DFT results

When YZr4O9 (yttrium zirconium oxide) (P1) is calculated with r²SCAN, the hole eff. mass (33° from c) is 2.9 m_0, the hole eff. mass (42° from ab-plane normal) is 4.1 m_0 and the hole effective mass at 33° from the normal to the ac plane is 12 m_0.
When Tl3(HSeO4)(SeO4) (Cm) is calculated with r²SCAN, the valence-band hole effective mass at an angle of 2° to the reciprocal axis a* is 2.1 m_0, the hole effective mass along [010] is 3.0 m_0 and the hole eff. mass (2° from c) is 4.1 m_0.
We ran r2SCAN+U+rVV10 on Tl2CuVCl6 (thallium copper vanadium chloride) (P-3m1) and found that its in-plane (ab) hole effective mass is 10 m_0 and its m*h,∥c is 16 m_0.
When NaCu3F7 (sodium copper fluoride) (C2/c) is calculated with r²SCAN, the hole effective mass along [010] is 12 m_0.